Calculated properties

When vacancy-compensated Ge-doped zinc-blende AlN (Ge on 18.8% and vacancies on 6.25% of cation sites) (cell and ions relaxed to zero stress, single Al36Ge9N48 SQS cell) is calculated with DFT (PBEsol) (remark: not checked against measurements), the ΔE vs. wurtzite (B4) is 53.0 meV per formula unit.
When GaAs (F-43m) with O on 3.7% of the As sites (8.1×10²⁰ cm⁻³) (periodic array of neutral dopants, at the undoped r2SCAN lattice, no spin-orbit coupling) is calculated with TASK on r2SCAN geometries (remark: not checked against measurements), the position of the L conduction-band minimum relative to E_c before doping is 0.337 eV.
When a C atom (bonded to 3 H and N) of intact adsorbed MeNH2 on bare RuAl(110) (coverage 1.00 per nm²) is calculated with RPBE ΔSCF on r2SCAN+rVV10 geometries (remark: its lab check passed, but had no case like this), the binding energy of the C 1s photoemission line (zero at the Fermi level, calibrated using one measured line) is 285.98 eV.
We ran r2SCAN meta-GGA on substitutional O (O_W) in the off-centre configuration in W5Si3 (pentatungsten trisilicide) (space group I4/mcm, No. 140) (4b sublattice of W) (remark: not checked against measurements; may not be converged with the cell's size) and found that its E_f − E_f,min for O sites, W-rich limit bounded by zero native defect formation energy is 0.40 eV, its E_f − E_f,min for O sites, Si-rich limit bounded by zero native defect formation energy is 0.00 eV and its formation energy above that of the most favorable O site, for chemical potentials at the middle of their allowed range is 0.00 eV.
When antiparallel BL PtSe2 in the AbC AcB → AbC BaC sliding transition (2 GPa pressure applied perpendicular to the layers, first letter is the lowest site, anion sites in capitals) is calculated with rev-vdW-DF2 (remark: not checked against measurements; sensitive to the choice of valence shells), the energy barrier to lateral sliding of the layers is 50.60 meV per unit cell, the sliding energy barrier per unit area is 4.238 meV/Å² and the peak interlayer shear stress τ_max is 991 MPa.
When Gd–Ge co-doped polar o-phase ZrO2 (Pca2_1) with Gd on 12.5% and Ge on 6.25% of cation sites, compensated by vacancies on 3.12% of O sites (cell and ions relaxed to zero stress, single Zr26Gd4Ge2O62 SQS cell, single-domain state, 1 along the long axis, 3 along P measured from the fluorite phase) is calculated with HSE06 hybrid DFT (remark: not checked against measurements; the polar phase is strongly distorted), the elastic stiffness coefficient c44 (Voigt notation) is 59 GPa, the elastic stiffness coefficient c55 (Voigt notation) is 55 GPa and the elastic stiffness coefficient c66 (Voigt notation) is 82 GPa.
When P42/nmc tetragonal HfO2, Ca on 3.12% of cation sites, compensating O vacancies on 1.56% of O sites (in-plane cell vectors of the polar phase's (111) plane scaled by 0% biaxial strain, own orientation of lowest energy, one special quasi-random Hf31CaO63 cell) is calculated with r2SCAN+rVV10 (remark: the tetragonal cell is distorted, and is tetragonal only on average), the cell volume normalized per cation site is 33.21 Å3 and the mean of the two in-plane normal stresses (positive in tension) is 0.1 GPa.
We ran r2SCAN on HSE06 geometries on a Tc-for-Ga substitution in InGaZnO4 (IGZO) (space group P2/m, No. 10) (Ga and Zn ordered in rows, charge +3, spin 1/2, about Cs symmetry, nucleus: Ga with 4 O at 1.84 to 1.91 Å, 3.3 Å from the atom with the most spin) and found that its e²qQ/h for ⁶⁹Ga is 10.9 MHz and its N↑ − N↓ in the atom's Voronoi cell is 0.006 electrons.
We ran HSE06 hybrid DFT on Al_Ga + F near the interface of amorphous Al2O3 on amorphous InGaZnO4 (0.4 Å into the a-InGaZnO4 from interface 1) (remark: one site in one model; this method missed its lab check) and found that its Fermi-contact term A_iso for O-17, atom of highest spin density, q = 0 is -63.5 MHz.
When tricarbonyl(trimethylenemethane)ruthenium adsorbed on silicon (100) surface, 2×1 dimer reconstruction, with one hydrogen atom on each dimer atom (1.18 nm² periodic slab model) is calculated with r2SCAN+rVV10 (remark: not checked against measurements), the adsorption energy for molecular (undissociated) adsorption, negative if favourable is -0.39 eV.
When the gas-phase reaction VEt4 → VEt3 + Et is calculated with a collision-limit estimate on PBE0-D3(BJ) (remark: not checked against measurements), the log10 k_∞ (s⁻¹), upper bound, 200 °C is -0.7, the log10 k_∞ (s⁻¹), upper bound, 300 °C is 2.9 and the log10 k_∞ (s⁻¹), upper bound, 400 °C is 5.4.
We ran rev-vdW-DF2 on O2 adsorbed on Rh(111) precovered with 4.0 Cl per nm² (1.01 nm² cell) (remark: this method missed its lab check on clean surfaces; an adsorbed state may be short-lived) and found that its weakening of adsorption relative to the clean surface (positive if weaker) is 0.14 eV.
We ran RPBE ΔSCF on r2SCAN+rVV10 geometries on a C atom (in CH3Al; bonded to 3 H and Al) of reacted AlHMe2 (split into CH3Al (on Ir and O), H (on Ir) and CH3 (on O)) on (2×2) phase of fcc-site O on Ir(111) at 1/4 ML coverage (areal coverage of 0.98 per square nanometer) (remark: its lab check passed, but had no case like this; other products may be lower) and found that its binding energy of the C 1s photoemission line (zero at the Fermi level, calibrated using one measured line) is 283.17 eV.
When a C atom (bonded to 3 H and Al; one of 2 alike) of intact adsorbed AlMe2Cl on amorphous Al2O3 with 7.2 OH groups/nm² (areal coverage of 0.90 per square nanometer) is calculated with r2SCAN on r2SCAN+rVV10 geometries (remark: one small patch, and a learned potential made the glass; the surface is metastable, as it has a lower form; a bond of the surface opens), the ground-state Bader charge of C is -0.65 e, the q_Bader(C) with the core hole (hole charge included) is -1.35 e, the Bader electrons gained by the adsorbate upon core-hole creation (overestimates the charge transfer) is 0.07 and the initial-state C 1s CLS range over like atoms (max − min) is 0.21 eV.
When an O atom (bonded to 3 Zn; 3.21 Å from the defect) at an O vacancy holding two H (charge 0; as two H on metals; the missing O was bonded to 1 Ga and 3 Zn; nearest metals Zn at 1.6 Å, Ga at 1.9 Å, Zn at 1.9 Å, Zn at 3.0 Å and Zn at 3.2 Å) in a-GaZnO (Ga:Zn = 1:2) is calculated with HSE06 on r2SCAN geometries (remark: such values missed their lab check; a learned potential made the glass), the ¹⁷O quadrupolar coupling constant C_Q is 2.31 MHz.
When a Si atom (in C4H12N2Si; bonded to 2 N, and to 2 Ru of the surface) of reacted SiH2(NMe2)2 (split into C4H13N2Si (on Ru) and H (on Ru)) on pristine ruthenium (0001) substrate (areal coverage of 0.99 per square nanometer) is calculated with RPBE ΔSCF on r2SCAN+rVV10 geometries (remark: its lab check passed, but had no case like this; other products may be lower), the binding energy of the Si 2p3/2 photoemission line (zero at the Fermi level, calibrated using one measured line) is 100.11 eV.
We ran PBE0-D3(BJ)//ωB97X-D3(BJ) on gaseous NbOF (name: fluorooxoniobium) (remark: not checked against measurements; a ground state's spin is unsure) and found that its adiabatic electron affinity EA_ad is 1.44 eV and its vertical detachment energy of the anion is 1.67 eV.
When the reaction N-H* + HfCl4 → N-HfCl3* + HCl (first ligand exchange) on α-cristobalite SiO2(101) slab bearing 4.9 NH2 groups per square nanometer of surface (1.63 nm² simulation cell) is calculated with RPBE//r2SCAN+rVV10 (remark: not checked against measurements; the surface is metastable, as it has a lower form), the adsorption energy before reaction, E(adsorbed) − E(separated) is -0.05 eV, the energy of reaction between isolated reactants and isolated products is 0.77 eV, the energy of reaction from isolated reactants to adsorbed products, before any product desorbs is 0.91 eV and the energy required to desorb the gaseous product is -0.14 eV.
We ran r2SCAN+rVV10 on lone tungsten atom on a free-standing one-layer 1H-MoSe2 membrane with one missing Se atom in the top face (remark: this method missed its lab check; a lower state that displaces an atom of the sheet isn't counted) and found that its E_b at the lowest-energy site, relative to the free atom (positive = bound) is 5.02 eV, its formation energy at the most stable site, referenced to bulk W is 3.34 eV and its energy change from an adatom on the pristine sheet to the most stable site is -3.43 eV.
We ran r2SCAN meta-GGA on N-doped amorphous In-Zn-O (one N_O, In:Zn = 5:1) (averaged across sites, E_F at the CBM, relative to half the N2 and half the O2 energies) (remark: a learned potential made the glass; not checked against measurements, and a related check on crystals missed; a single hole may be bound too weakly) and found that its formation energy in charge state 0 is 4.61 eV.
We ran PBE0-D3(BJ) on the gas-phase reaction BCl3(SMe2) → BCl3 + Me2S and found that its B-S bond length to the leaving ligand in the reactant is 1.997 angstrom, its summed Wiberg-Mayer bond order to the departing ligand is 0.76, its reciprocal of the compliance constant of the bond that breaks is 115 N/m, its atoms-in-molecules (AIM) charge on the leaving ligand in the reactant is 0.19 e and its electronic dissociation energy to frozen fragments is 176 kJ/mol.
We ran PBE0-D3(BJ)//ωB97X-D3(BJ) on the fragmentation of an isolated Si(SiCl3)Cl molecule into SiCl⁻ and SiCl3 upon electron attachment (remark: not checked against measurements) and found that its thermodynamic threshold energy at 0 K is 1.18 eV.
We ran PBEsol on r2SCAN geometries on vacancy-mediated Ni diffusion in CuAl2 (copper dialuminide) (space group I4/mcm, No. 140) (on the Al sublattice, in a pair with one Al vacancy) (remark: not checked against measurements) and found that its vacancy–solute binding energy, positive for attraction is 0.18 eV.
We ran harmonic transition-state theory on RPBE//rev-vdW-DF2 on the dissociation of adsorbed SiCl3 into adsorbed SiCl2 and Cl on Co(0001) and found that its decadic logarithm of the forward rate coefficient in s⁻¹ at 200 °C is 11.1, its decadic logarithm of the forward rate coefficient in s⁻¹ at 300 °C is 11.4, its decadic logarithm of the forward rate coefficient in s⁻¹ at 400 °C is 11.5 and its log10(k_rev/s⁻¹) at 300 °C, per site at unit coverages is 6.9.
When polar orthorhombic (Pca21) ZrO2 with N on 1.56% of the anion sites and F on 1.56% of the anion sites (supercell of Zr32O62NF, σ_ij = 0 for all components) is calculated with r2SCAN+rVV10, the ECN(Zr) is 6.7, the average bond length l_av of Zr is 2.148 angstrom, the ECN(O) is 3.4, the average bond length l_av of O is 2.146 angstrom, the ECN(N) is 3.9 and the average bond length l_av of N is 2.120 angstrom.
We ran transition-state theory on optB88-vdW//r2SCAN+rVV10 on the reaction Ru(dmbd)(CO)2* + H2 → Ru(dmbd)(CO)(H2)* + CO on β-Si3N4(0001) with 6.0 OH and 6.0 NH per nm², carrying the product of Ru(dmbd)(CO)3 → Ru(dmbd)(CO)2* + CO (at a gas pressure of 10 Pa, in a 1.50 nm² simulation cell) (remark: not checked against measurements; the adsorbed and transition states count from slightly different forms of the surface; the reference surface relaxed to a lower form; the slab has a lower form) and found that its common logarithm of the forward reaction rate coefficient (per second, from the adsorbed state) at 250 °C is -5.3.
We ran r2SCAN meta-GGA on an O vacancy with added 2 H near the interface of amorphous Al2O3 on amorphous InGa3Zn2O8 (5.2 Å into the amorphous Al2O3 from interface 1) (remark: one site in one model; not checked against measurements) and found that its total energy gain from adding 2 free H atoms, charge state +1 throughout is 3.97 eV and its total energy gain from adding 2 free H atoms, charge state 0 throughout is 5.56 eV.
We ran rev-vdW-DF2 on H–N bond scission in adsorbed NH to give adatoms on Mo(110) precovered with NH at 7.1 nm⁻² (periodic surface cell of 1.12 square nanometres) (remark: this method missed its lab check on clean surfaces' barriers; the layer rearranges into a higher form than its reference, and a lower one may exist; the layer has a lower arrangement that the search missed; the search may have missed a lower arrangement of the layer) and found that its transition-state energy relative to the adsorbed reactant is 1.21 eV.
We ran rev-vdW-DF2//r2SCAN+rVV10 on the reaction Si2H6(g) → SiH3* + SiH3* (dissociative adsorption; the two halves go to the two atoms of one dimer) at whichever two nearby dimer atoms give the lowest path (bare Ge and bare Ge) on clean Ge(001)-2×1 (2.56 nm² cell) (remark: r2SCAN+rVV10 missed its lab check on barriers; a lower path may exist) and found that its ΔE‡ (from the adsorbed state) is 0.96 eV, its E_TS − E(separated reactants) is 0.52 eV, its ΔE‡_rev is 2.13 eV and its overall kinetic barrier (largest cumulative energy climb between any state and a later one) is 0.96 eV.
When the gas-phase reaction Rh(MeCp)(CO)2 + H2 → RhH(CO)2 + MeCpH is calculated with ωB97M-V//PBE0-D3(BJ) (remark: not checked against measurements; the saddle lies below the separated products; oxidative addition wasn't searched), the one-step enthalpic barrier at 298 K, measured from the isolated reactants is 153.5 kJ/mol, the one-step Gibbs activation energy at 298 K and 1 bar with respect to the free reactants is 186 kJ/mol, the one-step Gibbs activation energy at 500 K and 1 bar with respect to the free reactants is 210 kJ/mol and the one-step Gibbs activation energy at 700 K and 1 bar with respect to the free reactants is 235 kJ/mol.
When the reaction Ru(tmm)(CO)3 → Ru(tmm)(CO)2* + CO* (Ru(tmm)(CO)3 = tricarbonyl(trimethylenemethane)ruthenium) at a full inhibitor layer of 1,2,4-triazole (bound by triazole → C2H2N3* + ½ H2; 5.6 per nm²) on TiN(100) (clean surface) (at a gas pressure of 10 Pa, in a 1.78 nm² simulation cell) is calculated with transition-state theory on rev-vdW-DF2//r2SCAN+rVV10 (remark: not checked against measurements; from a constrained structure, not a true saddle; the final products' energy is unknown; with estimated vibrations), the log10 of the net turnover frequency in s⁻¹ at 150 °C, neglecting competing reactions is -48.0, the log10 of the net turnover frequency in s⁻¹ at 250 °C, neglecting competing reactions is -39.3 and the log10 of the net turnover frequency in s⁻¹ at 350 °C, neglecting competing reactions is -33.3.
We ran LAK on r2SCAN geometries on an O atom (bonded to 3 In and 1 Zn; to 4 In without the defect; 3.63 Å from the defect) at interstitial H (charge -1; as a hydroxyl; nearest metals Zn at 2.2 Å, In at 2.6 Å, Zn at 2.9 Å, In at 3.1 Å and In at 3.1 Å) in amorphous In-Zn oxide (In:Zn = 2:1) (remark: such values missed their lab check; a learned potential made the glass; the structure isn't a minimum in HSE06; it may ionize in a larger cell; metals trap two of the electrons, and in HSE06 such forms are almost never as stable as charge +1; includes a lasting rearrangement of the glass) and found that its ¹⁷O quadrupolar coupling constant C_Q is 2.09 MHz.